Calculated properties

Formula, System, Theory, Remark, Result
Si, "substitutional bismuth atom, charge 0, spin 1/2, about Td symmetry, nucleus: Si with 4 Si at 2.36 Å, 6.67 Å from the atom with the most spin, mean of 4 alike", HSE06 hybrid DFT, the cell is far too small for this state; the isotropic part lacks core polarization, principal ²⁹Si hyperfine value (smallest in size) -6.31 MHz; principal ²⁹Si hyperfine value (middle in size) -6.31 MHz; principal ²⁹Si hyperfine value (largest in size) -6.55 MHz
C diffusion along the coincidence interface of Ir(111) with Al-terminated α-Al2O3(0001), "commensurate 3:1 interface supercell, rotated 30°, Al2O3 strained -1.1%/-1.1%", r2SCAN meta-GGA, this method missed its lab check; an idealized interface; the cell's two interfaces act on each other across the thin layer, energy of the substitutional C above the most stable state of C there 0.18 eV; energy of the interstitial C above the most stable state of C there 0.00 eV